First-principles data

* Ba<sub>2</sub>Nb<sub>2</sub>O<sub>7</sub> (Cmc2<sub>1</sub>): HSE06@PBE computed band gap 4.52 eV